| crystal | space group | case | functional | remark | result |
|---|---|---|---|---|---|
| NiAl | Pm-3m, cubic | fully relaxed (110)[1-10] shear deformation | DFT (r2SCAN) | - | lowest phonon frequency at 35% shear strain (small-supercell wavevectors, translational modes excluded, negative if imaginary) 3.67 THz; lowest phonon frequency at 45.5% shear strain (small-supercell wavevectors, translational modes excluded, negative if imaginary) 1.90 THz |
| pre-reaction complex for the gas-phase abstraction reaction MoOCl3 + SiCl3 → MoOCl2 + SiCl4 | - | triplet multiplicity | PW6B95-D3(BJ)//ωB97X-D3(BJ) | not checked against measurements | H_rel (298 K, separated reactants as zero) -55.3 kJ/mol |
| (0001) face of β-Si3N4 bearing 6.0 NH2 and 6.0 NH per 100 Å² | - | reaction N-H* + ScCp3 → N-Sc(C5H5)2* + CpH (first ligand exchange), 1.50 nm² surface cell | HSE06-D3(BJ)//r²SCAN+rVV10 | not checked against measurements; a ligand has slipped in that state | reactant adsorption energy (negative if bound) -1.14 eV |
| HfAu3 | Pmmn, orthorhombic | in the setting with a < b | DFT (r2SCAN) | - | cell parameter a 4.8232 angstrom; cell length b 6.0609 angstrom; lattice constant c 4.9156 angstrom |